transition-state theory on r2SCAN+rVV10 gives H2 adsorbed on a full inhibitor layer of hexamethyldisilazane (bound by SiMe3(NHSiMe3) + H* → SiC3H9* + SiC3H11N; 2.7 per nm²) on a-Al2O3 (7.2 OH/nm²) (1.11 nm² periodic slab, gas held at 10 Pa) (remark: this method missed its lab check on layers' densities and losses; one patch of a glass that a learned potential made; the slab has a lower form) a log10 θeq of the intact molecule at 250 °C, neglecting reactions of -8.2.
RPBE on r2SCAN+rVV10 geometries predicts that single Na atom on freestanding pristine monolayer 1T-TiS2 (remark: not checked against measurements) has a ΔE‡ for passage through the sheet, relative to the landing site of 4.15 eV.
HSE06 gives amorphous In-Zn-O (In:Zn = 1:2) containing one interstitial N2 molecule (EC − EF = 0 eV, reference: N2(g)) (remark: a learned potential made the glass; not checked against measurements; without dispersion) a standard deviation of the defect formation energy over void-adjacent sites (q = 0) of 0.49 eV.
rev-vdW-DF2 gives CH3CH* dissociation to CH2CH* + H* on the CoSi(100) surface exposing both Co and Si (remark: this method missed its lab check) an Ea from the adsorbed reactant of 0.26 eV.
r²SCAN predicts that the 98 O atoms in amorphous multicomponent oxide with In, Ga and Zn cations in a mole ratio of 3:1:1 (pristine, quenched model 3) (remark: not checked against measurements; a learned potential made the glass) has an O 1s XPS binding energy shift from the all-O average (initial-state approximation, mean of the 14 sites coordinated to 4 In) of -0.05 eV, an initial-state ΔBE(O 1s), avg. of the 5 atoms bonded to 1 In + 2 Ga vs. avg. of all O of 0.08 eV, an average initial-state O 1s binding energy shift of the 6 atoms coordinated by 1 In, 1 Ga and 1 Zn relative to the overall O average of -0.09 eV and an initial-state ΔBE(O 1s), avg. of the 3 atoms bonded to 1 In + 2 Zn vs. avg. of all O of -0.30 eV.
r2SCAN+rVV10 with HSE06 band edges gives an interstitial P atom (P_{i}) in gamma-InSe (space group R3m) (Δμi = 0 for all elements, relative to the elemental phases) (remark: a lower state may be missing; not checked against measurements) a defect formation enthalpy with the Fermi energy at midgap of 1.94 eV and a most stable charge state with the Fermi level at midgap of 0.00 e.
r²SCAN gives a Zn atom (bonded to 5 O; 3.49 Å from the defect) at interstitial H (charge -1; as H on metal; nearest metals Ga at 1.6 Å, Ga at 2.0 Å, Zn at 2.6 Å, Zn at 3.1 Å and In at 3.3 Å) in amorphous multicomponent oxide with In, Ga and Zn cations in a mole ratio of 2:1:3 (remark: not checked against measurements; a learned potential made the glass; usually not the lowest form at this charge; without the cell's charged background, about 0.2 eV higher per unit of positive charge; with the core hole its sign may differ) a Zn 1s BE shift (initial state only) vs. mean Zn BE of the defect-free film of 0.10 eV and a Zn 1s binding energy shift in the initial-state approximation, relative to the same atom without the defect of -0.02 eV.
r2SCAN+rVV10 on rescaled PBEsol geometries predicts that cleavage through a sheet of Ag on Co sites in the (0001) plane of Co (space group P63/mmc) (4.78 Ag per nm² or 1 per 4 primitive cells of the plane, neutral cell, cut between atomic planes 1.98 Å apart) (remark: the same calculation in PBEsol missed its lab check) has a segregation energy per Ag atom from the bulk to the relaxed fracture surface (negative for an embrittler) of -1.31 eV and a relative change in relaxed cleavage energy compared with the pristine crystal of -19.6 %.
r²SCAN predicts that a free-standing 2.95 nm thick (110) film of RuAl (space group Pm-3m) (14 atomic layers, with 7.9 H atoms/nm² adsorbed in an ordered layer on the top face) has a H height above the topmost atom of the film of 0.97 Å, a closest contact distance from adsorbed hydrogen to any ruthenium atom of 1.82 Å and a closest contact distance from adsorbed hydrogen to any aluminum atom of 2.04 Å.
r2SCAN+rVV10 predicts that wurtzite AlN co-doped with Li (4.17% of cation sites) and Si (8.33% of cation sites) (fully relaxed, single Al42Si4Li2N48 SQS) (remark: this method missed its lab check) has an ε∞,⊥ of 4.21 and an out-of-plane optical dielectric constant (parallel to c) of 4.40.
r2SCAN-D4/SMD//B3LYP-D4 predicts that aqueous-phase Si–C scission by OH⁻ in the Si(OH)3-C(SiH3)3 cluster model of SiC or SiCO (plus 3 explicit H2O, etchant conc. 1 M, proceeding associatively) (remark: this method missed its lab check; the change with temperature is unreliable) has a base-10 logarithm of the per-bond Eyring rate in s⁻¹ at 80 °C and an etchant concentration of 1 mol L⁻¹ of 3.1.
rev-vdW-DF2 gives the reaction Mo(CH2CHCH2)* → Mo* + CH2CHCH2* on Mo(321) (remark: this method missed its lab check; the barrier may be too low, as DFT didn't follow the whole path) an Ea from the adsorbed reactant of 0.62 eV.
transition-state theory on HSE06-D3(BJ)//r2SCAN+rVV10 predicts that the reaction SiH3Cl(g) → SiH3* + Cl* (dissociative adsorption) at neighbouring atoms of two dimers in one row (bare Si and bare Si) on otherwise H-covered Si(001)-2×1 (2.36 nm² cell) (remark: r2SCAN+rVV10 missed its lab check on barriers) has a log10[k(800 °C)/s⁻¹], starting from the adsorbed state of 11.0 and a log10[k(1000 °C)/s⁻¹], starting from the adsorbed state of 11.1.
harmonic transition-state theory on r2SCAN+rVV10//rev-vdW-DF2 predicts that the reaction SiCl3I(a) → SiCl2I(a) + Cl(a) on PtSi(011), Si termination, b < a < c axis convention (remark: the same calculation in rev-vdW-DF2 missed its lab check on barriers; further bonds break past the saddle) has a log₁₀ of the forward rate constant kf (s⁻¹) at 200 °C of 8.3, a log₁₀ of the forward rate constant kf (s⁻¹) at 300 °C of 9.1, a log₁₀ of the forward rate constant kf (s⁻¹) at 400 °C of 9.7, a log10 of the reverse rate constant in s⁻¹ at 300 °C, per site at unit coverages of -6.5 and a log10 γ at 300 °C, γ = reaction probability per gas-surface collision of -3.3.
PBEsol on r2SCAN geometries predicts that Mo diffusion by exchange with a vacancy in intermetallic NiAl (space group Pm-3m) (Ni sublattice, paired with V_Ni, rich limits at the elemental references or the onset of spontaneous vacancy formation, other compounds not considered) (remark: the same calculation in r2SCAN missed its lab check; an upper bound; diffusion in real samples may be far faster) has an Ea for diffusion, equilibrium cv, Ni-rich of 3.68 eV and an Ea for diffusion, equilibrium cv, Al-rich of 2.56 eV.
r2SCAN-D4/SMD//B3LYP-D4 with no outer waters predicts that the aqueous conversion of [Zn(CH4N2O)(H2O)5]²⁺ (octahedral, singlet, ligand bound by 1 carbonyl O) to [Zn(CH4N2O)(H2O)4]²⁺ (trigonal bipyramidal, singlet, ligand bound by 1 carbonyl O) (balanced by liquid water; ligand, in any protonation state: urea) (remark: not checked against measurements) has a standard-state Gibbs free energy change (25 °C) of 15.8 kJ/mol.
r2SCAN+rVV10 predicts that the reaction O-H* + Hf(NMe2)4 → O-Hf(NMe2)3* + HNMe2 (Hf(NMe2)4 = tetrakis(dimethylamido)hafnium) at a full inhibitor layer of aniline (bound by aniline + OH* → C6H6N* + H2O; 4.3 per nm²), less one molecule per cell, on a-InGaZnO4 (6.9 OH/nm²) (surface cell area 1.16 nm²) (remark: one patch of a glass that a learned potential made; the slab has a lower form) has a q_Bader of the reacting O atom at the transition state of -1.31 e, a q_Bader of the reacting H atom at the transition state of 0.55 e, a q_Bader of the reacting Hf atom at the transition state of 2.46 e and a q_Bader of the reacting N atom at the transition state of -1.23 e.
r2SCAN on r2SCAN+rVV10 geometries gives a Cl atom (bonded to Zr, and to 2 Ru of the surface) of intact adsorbed ZrCl4 on Ru(0001), with a quarter layer of O in hcp hollows (2×2) (coverage 0.99 per nm²) a ground-state Bader charge of Cl of -0.58 e, a Cl Bader charge (core-hole state, incl. hole charge) of -0.04 e and an adsorbate Bader electron gain in the core-hole state (overstates charge transfer) of 0.58.
B3LYP-D4/C-PCM predicts that the reaction in which aqueous peracetic acid oxidizes the germanium–hydrogen bond of the GeH(SiH3)(OH)-H cluster model for SiGe (etchant conc. 1 M, single-step oxidation, 3 added explicit H₂O) (remark: this method missed its lab check; B3LYP-D4 and ωB97M-V disagree, so the saddle may be misplaced; ωB97M-V's barriers for Ge and SiGe are far above those from measured etch rates) has a Gibbs free energy increase at 25 °C between the two points that define the ωB97M-V barrier of 79.1 kJ/mol.
transition-state theory on HSE06-D3(BJ)//r2SCAN+rVV10 predicts that the reaction O-H* + MoO2Cl2 → O-MoO2Cl* + HCl at a full inhibitor layer of butanal (bound by butanal + H* → C4H9O*; 3.0 per nm²), less one molecule per cell, on hydroxylated monoclinic ZrO2(-111), with 4.5 bridging OH per nm² (1.33 nm² cell, gas at 10 Pa) (remark: not checked against measurements; from a constrained structure, not a true saddle; the products lie above the transition state; with estimated vibrations) has an Arrhenius activation energy for reaction from the adsorbed state (400 °C) of 1.07 eV, a log10[k(400 °C)/s⁻¹] for the adsorbed precursor state reacting of 5.2 and a log10 of the reactive sticking coefficient at 400 °C of 0.0.
LDA on r2SCAN+rVV10 geometries predicts that a freestanding (101)-oriented rutile SnO2 (P42/mnm) film 6 cation layers thick (bare slab subjected to a biaxial strain of -2%) (remark: not checked against measurements) has a specific surface energy (mean of both faces, relative to the equally strained crystal) of 1.7 J m-2, an energy relative to the bulk rutile (P42/mnm) phase without strain of 490.4 meV per cation, an energy of the equally strained crystal that it was cut from relative to the bulk rutile (P42/mnm) phase without strain of 16.0 meV per cation and a magnitude of the vacuum-level step across the film of 0.00 eV.
transition-state theory on HSE06-D3(BJ)//r2SCAN+rVV10 predicts that the reaction O-[C6H15Si]* + HfCp(NMe2)3 → O-Hf(C5H5)(NMe2)2* + [C6H15Si]NMe2 (HfCp(NMe2)3 = (cyclopentadienyl)tris(dimethylamido)hafnium) at a full inhibitor layer of butyl(dimethylamino)dimethylsilane (bound by SiMe2(nBu)(NMe2) + H* → SiC6H15* + C2H7N; 2.5 per nm²), less one molecule per cell, on amorphous HfO2 with 6.7 OH per nm² (1.19 nm² cell, gas at 10 Pa) (remark: not checked against measurements; from a constrained structure, not a true saddle; one patch of a glass that a learned potential made; the final products' energy is unknown; with estimated vibrations) has a log₁₀ of the net reaction rate per surface site (s⁻¹) at 150 °C, side reactions ignored of -39.7, a log₁₀ of the net reaction rate per surface site (s⁻¹) at 250 °C, side reactions ignored of -33.3 and a log₁₀ of the net reaction rate per surface site (s⁻¹) at 350 °C, side reactions ignored of -28.9.
B2GP-PLYP-D3(BJ)//ωB97X-D3(BJ) gives the gas-phase dissociative ionization e⁻ + TaI5 → TaI4⁺ + I + 2 e⁻ (remark: not checked against measurements) a thermodynamic threshold energy at 0 K of 8.63 eV.
r2SCAN on HSE06 geometries gives the P-vacancy pair (PGe–VSi) in zincblende Si0.5Ge0.5 (space group F-43m) (an ordered alloy, charge -2, spin 1/2, about Cs symmetry, nucleus: Si with 4 Ge at 2.40 to 2.42 Å, 6.32 Å from the atom with the most spin, mean of 2 alike) (remark: the isotropic part lacks core polarization) an isotropic ²⁹Si hyperfine parameter A_iso of -15.2 MHz and an anisotropic ²⁹Si hyperfine constant b (A∥ = a + 2b) of -2.42 MHz.
BEEF-vdW on rev-vdW-DF2 geometries gives an ordered monolayer of the sulfonic acid C12H26O3S (R-SO3H → RSO3* + ½ H2, R = dodecyl) on W(110) (clean surface) (remark: not checked against measurements; a small difference, which magnifies errors) a ΔE_rxn per additional molecule for a coverage change from 3.54 to 4.04 nm⁻² (exothermic if negative) of -3.1 eV and a ΔE_rxn per additional molecule for a coverage change from 4.04 to 4.72 nm⁻² (exothermic if negative) of -2.8 eV.
B2GP-PLYP-D3(BJ)//ωB97X-D3(BJ) predicts that gaseous CF2ICF2I (name: tetrafluoro-1,2-diiodoethane) (remark: not checked against measurements) has an adiabatic ionization potential with rearrangement of the cation of 9.44 eV, an EA (vertical) of 0.64 eV, an adiabatic EA (anion relaxes to weakly associated fragments) of 1.99 eV and a VDE (fragmented anion, loosely held together) of 3.22 eV.
PBE0-D3(BJ)//ωB97X-D3(BJ) predicts that the gas-phase dissociative electron attachment e⁻ + HfBr(NMe2)3 → HfBr(NMe2)2 + NMe2⁻ (remark: not checked against measurements) has a thermodynamic threshold energy at 0 K of 3.68 eV.
RPBE//rev-vdW-DF2 predicts that CH4 adsorbed on Si-terminated MnP-type RhSi(011) (axes b < a < c) (remark: the same calculation in rev-vdW-DF2 missed its lab check) has an adsorption energy E_ads (negative = bound) of 0.09 eV.
r2SCAN+rVV10 predicts that polar orthorhombic HfO2 (space group 29) with a cation-site Si fraction of 6.25% ((111) growth plane, +2% biaxial strain, disorder represented by a single quasi-random Hf30Si2O64 supercell) (remark: the polar phase is strongly distorted) has a volume per cation of 33.62 Å3, a mean polar displacement of the anions from their fluorite sites of 0.180 Å and a σ∥ (mean in-plane stress, tensile positive) of 4.0 GPa.
r²SCAN gives B33 HfPt (space group Cmcm) (r2SCAN structure, axes a < c < b) (remark: the lattice has imaginary phonons at 295 K in one or more functionals) a Sharvin conductance per unit area through the (111) plane of 0.484 ×10¹⁵ S/m².
r2SCAN+rVV10 gives the reaction [CHO2]* + Hf(NMe2)4 → NMe2* + [CHO2]Hf(NMe2)3 (Hf(NMe2)4 = tetrakis(dimethylamido)hafnium) at a full inhibitor layer of HCOOH (bound by HCOOH + OH* → CHO2* + H2O; 4.1 per nm²), less one molecule per cell, on a-SiO2 (4.1 OH/nm²) (surface cell area 1.45 nm²) (remark: one patch of a glass that a learned potential made; the slab has a lower form) a q_Bader of the reacting Si atom at the transition state of 3.32 e, a q_Bader of the reacting O atom at the transition state of -1.42 e, a q_Bader of the reacting Hf atom at the transition state of 2.49 e and a q_Bader of the reacting N atom at the transition state of -1.22 e.
r2SCAN+rVV10 predicts that GaBr3/Cu(111), clean surface (non-dissociative adsorption, θ = 1.14 nm⁻²) (remark: at best metastable, as a reacted form is lower in r2SCAN+rVV10) has a q_ads (Bader, net) of -0.50 e and a work function shift upon adsorption of 0.25 eV.